Calculated properties

Ga2SiTe (I-42d)
functional: r2SCAN and r2SCAN+rVV10
remark: signs depend on the cell's orientation
lattice-mediated part of the Pockels coefficient r41: -0.25 pm/V
lattice-mediated part of the Pockels coefficient r63: -0.18 pm/V

MnFeGaO4 (Imma), at a temperature of 600 K
functional: r2SCAN+U
50% thermal conductivity accumulation frequency at 100 nm grain size: 85 cm-1
90% thermal conductivity accumulation frequency at 100 nm grain size: 239 cm-1

MnInCrO4 (Imma), at a temperature of 300 K
functional: r2SCAN+U
50% thermal conductivity accumulation frequency at 100 nm grain size: 88 cm-1
90% thermal conductivity accumulation frequency at 100 nm grain size: 247 cm-1

PbFCl-type SmOCl
functional: HSE06
high-frequency dielectric constant ε∞: 3.92
optical refractive index: 1.98
birefringence magnitude: 0.057
reflectance R (hν < Eg): 0.108
electronic contribution to the polarizability: 6.31 Å³ per formula unit